Computed values

Task: estimate the HSE12 result for the (0001) surface of NbGe2 (P6422) (11.3 Å film).
Answer: electronic DOS in a window of about ±0.2 eV centered on the Fermi energy 0.486 states/eV per atom

Q: What does DFT-PBEsol give for neutral antisite Ta on the Hf sublattice in orthorhombic HfTa3C4 (Cmmm) (relative to the pure elements, supercell of 32 atoms)?
A: The formation energy is 0.85 eV.

Task: estimate the rVV10 result for a Ta dopant on a Nb site in rhombohedral Zr3NbTe8 (R-3m) (1/4 substitution).
Answer: electronic DOS in a window of about ±0.4 eV centered on the Fermi energy 0.489 states/eV per atom

Task: estimate the PET-MAD-S 1.6 (machine-learned potential) result for Zr substituting for Ti in TiMo2Al8 (Cm) (1 in 5).
Answer: ΔE_sub 0.13 eV